{"compound": "GeSb2Te4", "space_group": "R3m", "system": "sheet, 1 layer", "method": "DFT (LDA)", "remark": "doubtful", "electron affinity [eV]": 4.42}
{"compound": "β-Zr2N2S", "system": "As_S, on 1 of 6 sublattice sites", "method": "MACE-MPA-0+D3(BJ) (machine-learned potential)", "substitution energy [eV]": 2.01}
{"compound": "(001)-oriented cubic aluminum nitride surface", "space_group": "Fm-3m", "system": "film thickness 10.1 Å", "method": "DFT-PBE", "electron affinity [eV]": 1.49, "experiment": "AlN (phase not stated): electron affinity = 1.9 eV (clean surface, approximate)"}
{"compound": "AuBe5-type HfNi5", "system": "Pt_Ni (16-fold site), on 1 of 20 sublattice sites", "method": "DFT-PBE", "remark": "doubtful", "density of states within about 0.4 eV of the Fermi level [states/eV per atom]": 1.062}